Computed values

Compound & System & Method & Closest Hf···W contact, Hf of the molecule to W of the surface [Å] & Closest O···W contact, O of the molecule to W of the surface [Å] & Maximum Hf-O bond strain in the molecule on adsorption [%] & Q_Bader(adsorbate) [e] \\
\hline
pristine W(110) & tetrakis(tert-butoxo)hafnium adsorbed, lateral cell area: 1.48 nm² & r2SCAN+rVV10 & 2.77 & 2.11 & 15 & -0.73 \\